Q: What does r2SCAN meta-GGA give for Pt4IrCo3 [Pmma, orthorhombic]?
A: The density of states at the Fermi energy is 0.79 per eV per atom.

Task: estimate the r2SCAN+rVV10 result for C12H14N2O8S2 [P2_1/c, monoclinic].
Answer: enthalpy of formation -0.38 eV/atom